crystal & space group & case & method & remark & smallest-magnitude principal value of the ⁸⁹Y hyperfine tensor [MHz] & intermediate-magnitude principal component of A(⁸⁹Y) [MHz] & ⁸⁹Y principal hyperfine coupling constant (largest in magnitude) [MHz] \\
\hline
cubic yttrium sesquioxide & Ia$\bar{3}$, no. 206 & fluorine substitutional on oxygen complexed with a fluorine substitutional on oxygen (FO–FO), charge -1, spin 1/2, about C1 symmetry, nucleus: Y with 6 O at 2.24 to 2.37 Å, 3.74 Å from the atom with the most spin & HSE06 & hardly checked against measurements for such a metal; the orbital term is left out, and may be large; the isotropic part lacks core polarization & -14.1 & -15.0 & -22.4 \\
monoclinic hafnium(IV) oxide & - & lutetium substitutional on hafnium complexed with an yttrium substitutional on hafnium (LuHf–YHf), charge -1, spin 1/2, about C1 symmetry, nucleus: Y with 7 O at 2.17 to 2.34 Å, part of the defect, 2.34 Å from the atom with the most spin & HSE06 & this charge is never the stable one; the isotropic part lacks core polarization & 3.81 & 3.91 & 4.30 \\